Simulation summary

apatite-type Ba5Re3O15I | r²SCAN+rVV10 | volumetric mass density: 6.51 g/cc | energy above the convex hull of competing phases: -98 meV/atom | atomization energy per atom: 5.88 eV atom⁻¹